Computed values

formula & system & theory & remark & Fermi level, counted upwards from the conduction band minimum, at which the ion takes two electrons and parts into a neutral O vacancy and a distant ion (charge +1) [eV] \\
\hline
Cl on O's site in amorphous Ga-Zn oxide (Ga:Zn = 1:2) & at an O site originally bonded to Zn at 1.90 Å, Zn at 1.92 Å, Zn at 1.95 Å, Zn at 2.04 Å & HSE06 (relaxed in HSE06) & a learned potential made the glass; not checked against measurements; one site in one model; may include the glass's own relaxation; includes a lasting rearrangement of the glass & -0.35 \\
substitutional fluorine impurity (F_O) in an amorphous oxide of In and Ga in the atomic ratio 2:1 & O site originally coordinated by Ga (1.90 Å) and two In (2.03 and 2.18 Å) & HSE06 hybrid DFT & a learned potential made the glass; not checked against measurements; one site in one model & 0.97 \\
Cl_O defect in amorphous InGaZnO$_4$ with a low mass density of 4.75 g cm⁻³ & O site originally coordinated by Ga (1.82 Å) and two In (2.06 and 2.11 Å) & r2SCAN meta-GGA & a learned potential made the glass; not checked against measurements; one site in one model; a lower form of another sort isn't counted & -0.19 \\
substitutional fluorine impurity (F_O) in an amorphous oxide of In and Ga in the atomic ratio 1:1 & original O-site coordination: 1 Ga + 3 In at 2.02, 2.09, 2.17 and 2.33 Å, respectively & DD-PBE0 & a learned potential made the glass; not checked against measurements; one site in one model & -0.22 \\